Within r2SCAN meta-GGA, La3Cd2Sb3O14 [R-3m] is found to have a mean electron effective mass of 0.39 electron masses.